First-principles data

compound	symmetry	system	method	result
ordered Mo0.25W0.75Se2	-	two-dimensional (2D) nanosheet, biaxial in-plane strain ε = +3%	PBEsol	ionization potential 5.34 eV
Li2NbBiO6	R-3	-	PET-OMAD-S (machine-learned potential)	volume 11.2 Å³/atom